First-principles data

Q: What does HSE06 on r²SCAN+rVV10 geometries give for AlN in the flat-layer P6_3/mmc-type hexagonal structure (planarity imposed), with B on 8.33% and Y on 8.33% of cation sites (fully relaxed, single Al40B4Y4N48 SQS) (remark: not checked against measurements)?
A: The ΔE relative to wurtzite is 267.6 meV per formula unit.

Task: estimate the HSE06 on r²SCAN+rVV10 geometries result for rs-AlN with 25 cation% Be and 25 cation% Hf (fully relaxed, single Al24Be12Hf12N48 SQS) (remark: the same calculation in r2SCAN+rVV10 missed its lab check).
Answer: ΔE relative to wurtzite 192.9 meV per formula unit

Q: What does r²SCAN+rVV10 give for layered hexagonal (held flat) GaN with Sr on 4.17% of the cation sites and Si on 4.17% of the cation sites (stress-free, one quasi-random Ga44Sr2Si2N48 cell) (remark: not checked against measurements)?
A: The ΔE relative to wurtzite is 489.6 meV per formula unit.

Q: What does r²SCAN+rVV10 give for Ca+Zr co-substituted Al0.75Sc0.25N in the zinc blende structure (cation site fractions: Ca 8.33%, Zr 8.33%) (fully relaxed, single Al28Sc12Zr4Ca4N48 SQS) (remark: not checked against measurements)?
A: The ΔE relative to wurtzite is 126.9 meV per formula unit.

Q: What does PBEsol give for scandium-doped rocksalt ZnO, dopant site fraction 12.5%, compensating cation-vacancy site fraction 6.25% (fully relaxed, single Zn39Sc6O48 SQS) (remark: the same calculation in r2SCAN+rVV10 missed its lab check)?
A: The ΔE relative to wurtzite is 73.7 meV per formula unit.

Q: What does HSE06 on r²SCAN+rVV10 geometries give for halite-structured Al0.67Sc0.33N with a cation-site Si occupancy of 8.33% and an anion-site C occupancy of 8.33% (fully relaxed, single Al28Sc16Si4C4N44 SQS) (remark: the same calculation in r2SCAN+rVV10 missed its lab check)?
A: The ΔE relative to wurtzite is 204.1 meV per formula unit.

Q: What does HSE06 on r²SCAN+rVV10 geometries give for lanthanum-doped rocksalt ZnO, dopant site fraction 12.5%, compensating cation-vacancy site fraction 6.25% (fully relaxed, single Zn39La6O48 SQS) (remark: the same calculation in r2SCAN+rVV10 missed its lab check)?
A: The ΔE relative to wurtzite is 209.8 meV per formula unit.

Q: What does r²SCAN+rVV10 give for Mg+Ge co-substituted GaN in the zinc blende structure (cation site fractions: Mg 12.5%, Ge 12.5%) (fully relaxed, single Ga36Mg6Ge6N48 SQS) (remark: not checked against measurements)?
A: The ΔE relative to wurtzite is -10.5 meV per formula unit.

Q: What does PBEsol give for h-AlN (layers fixed flat) with 16.7% Y on the cation sublattice in fully substituted c-axis columns (Al40Y8N48 supercell, zero stress) (remark: not checked against measurements)?
A: The ΔE relative to wurtzite is 252.4 meV per formula unit.

Q: What does HSE06 on r²SCAN+rVV10 geometries give for Mg+Ge co-substituted GaN in the zinc blende structure (cation site fractions: Mg 4.17%, Ge 4.17%) (fully relaxed, single Ga44Mg2Ge2N48 SQS) (remark: not checked against measurements)?
A: The ΔE relative to wurtzite is 27.5 meV per formula unit.

Task: estimate the HSE06 on r²SCAN+rVV10 geometries result for Zn0.67Mg0.33O in the flat-layer P6_3/mmc-type hexagonal structure (planarity imposed), 4.17% of cation sites occupied by Be (fully relaxed, single Zn30Mg16Be2O48 SQS) (remark: not checked against measurements).
Answer: ΔE relative to wurtzite 80.1 meV per formula unit

Q: What does PBEsol give for layered hexagonal ZnO with Ce donors on 4.17% of the cation sublattice and compensating metal-site vacancies on 4.17% of it, flat layers imposed (fully relaxed, single Zn44Ce2O48 SQS) (remark: not checked against measurements)?
A: The ΔE relative to wurtzite is 124.9 meV per formula unit.

Task: estimate the LDA result for halite-structured Al0.67Sc0.33N with a cation-site Zn occupancy of 8.33% and an anion-site O occupancy of 8.33% (fully relaxed, single Al28Sc16Zn4N44O4 SQS) (remark: the same calculation in r2SCAN+rVV10 missed its lab check).
Answer: ΔE relative to wurtzite 36.9 meV per formula unit

Q: What does r2SCAN give for Ca+Nb co-substituted GaN in the zinc blende structure (cation site fractions: Ca 33.3%, Nb 16.7%) (fully relaxed, single Ga24Ca16Nb8N48 SQS) (remark: not checked against measurements)?
A: The ΔE relative to wurtzite is 46.4 meV per formula unit.

Q: What does r²SCAN+rVV10 give for rs-AlN with 8.33 cation% Mg and 8.33 cation% Sn (fully relaxed, single Al40Mg4Sn4N48 SQS) (remark: this method missed its lab check)?
A: The ΔE relative to wurtzite is 301.2 meV per formula unit.

Q: What does r²SCAN+rVV10 give for zinc blende AlN with Be on 4.17% of the cation sites and Ge on 4.17% of the cation sites (stress-free, one quasi-random Al44Be2Ge2N48 cell) (remark: not checked against measurements)?
A: The ΔE relative to wurtzite is 52.2 meV per formula unit.

Q: What does r²SCAN+rVV10 give for layered hexagonal Zn0.67Mg0.33O with Hf donors on 4.17% of the cation sublattice and compensating metal-site vacancies on 4.17% of it, flat layers imposed (fully relaxed, single Zn28Mg16Hf2O48 SQS) (remark: not checked against measurements)?
A: The ΔE relative to wurtzite is 11.5 meV per formula unit.

Task: estimate the HSE06 on r²SCAN+rVV10 geometries result for rock salt Al0.67Sc0.33N with As on 2.08% of the anion sites (fully relaxed, single Al32Sc16N47As SQS) (remark: the same calculation in r2SCAN+rVV10 missed its lab check).
Answer: ΔE relative to wurtzite 171.3 meV per formula unit

Q: What does r²SCAN+rVV10 give for gallium-doped rocksalt Zn0.67Mg0.33O, dopant site fraction 8.33%, compensating cation-vacancy site fraction 4.17% (fully relaxed, single Zn26Mg16Ga4O48 SQS) (remark: this method missed its lab check)?
A: The ΔE relative to wurtzite is -33.0 meV per formula unit.

Q: What does PBEsol give for Sr+Hf co-substituted AlN in the zinc blende structure (cation site fractions: Sr 8.33%, Hf 8.33%) (fully relaxed, single Al40Sr4Hf4N48 SQS) (remark: not checked against measurements)?
A: The ΔE relative to wurtzite is 49.0 meV per formula unit.

Task: estimate the PBEsol result for sphalerite-type Zn0.67Mg0.33O with Sc occupying 4.17% of the cation sublattice and compensating vacancies occupying 2.08% of it (fully relaxed, single Zn29Mg16Sc2O48 SQS) (remark: not checked against measurements).
Answer: ΔE relative to wurtzite 38.3 meV per formula unit

Q: What does LDA give for zinc blende AlN with P on 2.08% of the anion sites (Al48PN47 supercell, zero stress) (remark: not checked against measurements)?
A: The ΔE relative to wurtzite is 42.3 meV per formula unit.

Q: What does LDA give for rs-GaN with 16.7 cation% Mg and 16.7 cation% Ge (fully relaxed, single Ga32Mg8Ge8N48 SQS) (remark: the same calculation in r2SCAN+rVV10 missed its lab check)?
A: The ΔE relative to wurtzite is 622.1 meV per formula unit.

Task: estimate the r²SCAN+rVV10 result for Be+Ge co-substituted GaN in the zinc blende structure (cation site fractions: Be 8.33%, Ge 8.33%) (fully relaxed, single Ga40Be4Ge4N48 SQS) (remark: not checked against measurements).
Answer: ΔE relative to wurtzite -6.2 meV per formula unit

Q: What does LDA give for Zn+Ge co-substituted AlN in the zinc blende structure (cation site fractions: Zn 25%, Ge 25%) (fully relaxed, single Al24Zn12Ge12N48 SQS) (remark: not checked against measurements)?
A: The ΔE relative to wurtzite is 5.1 meV per formula unit.

Q: What does r2SCAN give for AlN in the flat-layer P6_3/mmc-type hexagonal structure (planarity imposed), with Be on 8.33% and Ti on 8.33% of cation sites (fully relaxed, single Al40Be4Ti4N48 SQS) (remark: not checked against measurements)?
A: The ΔE relative to wurtzite is 168.9 meV per formula unit.

Task: estimate the r2SCAN result for rs-GaN with 8.33 cation% Zn and 8.33 cation% Ge (fully relaxed, single Ga40Zn4Ge4N48 SQS) (remark: the same calculation in r2SCAN+rVV10 missed its lab check).
Answer: ΔE relative to wurtzite 889.6 meV per formula unit

Q: What does r²SCAN+rVV10 give for GaN in the flat-layer P6_3/mmc-type hexagonal structure (planarity imposed), with Li on 2.08% and Si on 4.17% of cation sites (fully relaxed, single Ga45Si2LiN48 SQS) (remark: not checked against measurements)?
A: The ΔE relative to wurtzite is 471.3 meV per formula unit.

Q: What does HSE06 on r²SCAN+rVV10 geometries give for ZnO in the flat-layer P6_3/mmc-type hexagonal structure (planarity imposed), 16.7% of cation sites occupied by Mn (fully relaxed, single Zn40Mn8O48 SQS) (remark: not checked against measurements; a structure has almost no gap, so the k-mesh may be too coarse; sensitive to the k-mesh or electronic state)?
A: The ΔE relative to wurtzite is 112.8 meV per formula unit.

Q: What does LDA give for zinc blende Al0.67Sc0.33N with Zn on 2.08% of the cation sites and Si on 2.08% of the cation sites (stress-free, one quasi-random Al30Sc16SiZnN48 cell) (remark: not checked against measurements)?
A: The ΔE relative to wurtzite is 99.9 meV per formula unit.

Q: What does r2SCAN give for ZnO in the flat-layer P6_3/mmc-type hexagonal structure (planarity imposed), with Li on 8.33% and Sc on 8.33% of cation sites (fully relaxed, single Zn40Li4Sc4O48 SQS) (remark: not checked against measurements)?
A: The ΔE relative to wurtzite is 56.5 meV per formula unit.

Q: What does r²SCAN+rVV10 give for GaN in the flat-layer P6_3/mmc-type hexagonal structure (planarity imposed), with Li on 12.5% and P on 12.5% of cation sites (fully relaxed, single Ga36Li6P6N48 SQS) (remark: not checked against measurements)?
A: The ΔE relative to wurtzite is 353.0 meV per formula unit.